Calculated properties

CdAl4As2P2S (space group Pm) by r2SCAN -> mean distance from P to its 4 nearest neighbours 2.398 Å, mean distance from As to its 4 nearest neighbours 2.454 Å
Ag5Cu2 (space group C2/m) by r²SCAN+D4 -> density of states within about 0.2 eV of the Fermi level 0.256 states/eV per atom